First-principles data

Within r2SCAN meta-GGA, Sc4SbS2 (Cmcm) is found to have a middle principal plasma frequency normalised by the highest of 0.85, a solar absorptance of a flat surface of 50 %, a light transmittance τv of a layer of thickness 10 nm under daylight illumination of 40 %, a plasmonic figure of merit −ε′/ε″ at 633 nm of 0.00, a spectral reflectance at 633 nm of 46 % and a reflectance contrast between polarisations at 633 nm of 1 points.